DFT results

amorphous Al2O3 with a surface OH density of 7.2 nm⁻², surface Al atom (bonded to 4 O, and to C of the adsorbate; 1.5 Å below the adsorbate-free surface's top heavy atom) beside intact adsorbed CH2, at a coverage of 0.90/nm² by r2SCAN on r2SCAN+rVV10 geometries (remark: one small patch, and a learned potential made the glass; the surface is metastable, as it has a lower form; at best metastable, as a reacted form is lower; a bond of the surface opens) -> Bader charge of Al (ground state) 2.44 e, Bader charge of Al (with the core hole, counting its charge) 2.74 e